Computed values

We ran B2GP-PLYP-D3(BJ)//ωB97X-D3(BJ) on gaseous Zr(OMe)2 (name: dimethoxozirconium) (remark: not checked against measurements; a ground state's spin is unsure; spin-contaminated) and found that its vertical electron affinity (VEA) is 0.31 eV.

We ran binary-encounter-Bethe (BEB) theory on Hartree-Fock orbitals with an ωB97M-V threshold on gaseous RuI (name: ruthenium monoiodide) (remark: not checked against measurements; Hartree-Fock's electronic state may differ from DFT's) and found that its maximum total ionisation cross section by electron impact is 11.7 Å² and its electron energy at the peak of the ionisation cross section is 55 eV.

We ran r²SCAN on r²SCAN+rVV10 geometries on a C atom (bonded to H, O and C) of intact adsorbed benzaldehyde on amorphous SiO2 after drying, with 1.4 free OH/nm² and exposed, strained Si centers (adsorbed at an areal density of 0.69/nm²) (remark: one small patch, and a learned potential made the glass; the surface is metastable, as it has a lower form; at best metastable, as a reacted form is lower; less sure, as electrons probably drifted into a level that the hole pulls down) and found that its q_Bader(C) with the core hole (hole charge included) is -0.28 e and its increase in the adsorbate's Bader electron population with the core hole (an overestimate of the charge transfer) is 0.27.

We ran DFT (LDA) on the polar Pca2₁ phase of Hf0.5Zr0.5O2 with 18.8 cat.% Fe and compensating vacancies on 4.69% of O sites (0 GPa, one Hf13Zr13Fe6O61 quasirandom supercell, lowest of the unconstrained ferroelectric switching paths found, 32 formula units) (remark: not checked against measurements; the path passes a structure below both polar states; the saddle is unconfirmed) and found that its ferroelectric switching barrier is 24.7 meV per formula unit.